DFT-LDA gives PbHgCu₂Te₄ in I-42m, #121 (remark: without LO-TO splitting) a maximum zone-center phonon frequency (no LO-TO splitting) of 189 cm^-1.
DFT (r2SCAN) predicts that BeCd3S4 in P-43m (+1% biaxial strain in the (001) plane, other dimensions held) (remark: without LO-TO splitting) has a maximum zone-center phonon frequency (no LO-TO splitting) of 436 cm^-1.
SevenNet-l3i5 (machine-learned potential) predicts that AgLu₃O₆ in P-1, #2 (remark: without LO-TO splitting) has a maximum zone-center phonon frequency (no LO-TO splitting) of 608 cm^-1.
PET-OMat-S (machine-learned potential) gives HgBa₄ in I4/m, #87 (remark: without LO-TO splitting) a maximum zone-center phonon frequency (no LO-TO splitting) of 78 cm^-1.
DFT (PBEsol) gives Zr2Si2TeSe in P4mm (+1% biaxial strain in the (110) plane) (remark: without LO-TO splitting) a maximum zone-center phonon frequency (no LO-TO splitting) of 334 cm^-1.
DFT-LDA gives ZnSc₃C in Pm-3m, #221 (remark: without LO-TO splitting) a maximum zone-center phonon frequency (no LO-TO splitting) of 411 cm^-1.
DFT (r2SCAN) gives Bi₃Sc₆TeSe₂ in C2/m, #12 (remark: without LO-TO splitting) a maximum zone-center phonon frequency (no LO-TO splitting) of 222 cm^-1.
PET-OMat-S (machine-learned potential) predicts that TiMoGeSi3 in C2 (remark: without LO-TO splitting) has a maximum zone-center phonon frequency (no LO-TO splitting) of 413 cm^-1.
DFT (PBEsol) predicts that Al₄YSr in F-43m, #216 (remark: without LO-TO splitting) has a maximum zone-center phonon frequency (no LO-TO splitting) of 355 cm^-1.
GFN1-xTB (tight binding) gives GeSi₅C₂ in Amm2, #38 (constrained to the SnSi₅C₂ lattice) (remark: doubtful: it relaxed to a cell whose proportions differ from the given one's by over 8%; without LO-TO splitting) a maximum zone-center phonon frequency (no LO-TO splitting) of 720 cm^-1.
HISS gives Sc₂YLi₃S₃Te₃ in P31m, #157 (remark: without LO-TO splitting) a maximum zone-center phonon frequency (no LO-TO splitting) of 396 cm^-1.
PET-OMAD-S (machine-learned potential) predicts that TiAlC2 in P4/mmm (on the lattice of HfAlC2) (remark: without LO-TO splitting) has a maximum zone-center phonon frequency (no LO-TO splitting) of 567 cm^-1.